the (0001) LiGdS2 surface (R-3m, #166) was studied in r²SCAN, where its γ_surf equals 0.36 J/m².